Simulation summary

At the r2SCAN+rVV10 level, the non-polar Pbcn phase of HfO2 with 6.25% of the cations replaced by Si and 6.25% by Sn (zero stress, one Hf28Si2Sn2O64 special quasirandom structure (SQS)) shows an effective coordination number of Si of 5.8, a d_mean(Si), bond length of 1.831 Å, an effective coordination number of Hf of 5.8, a d_mean(Hf), bond length of 2.077 Å, an effective coordination number of Sn of 5.9 and a d_mean(Sn), bond length of 2.056 Å.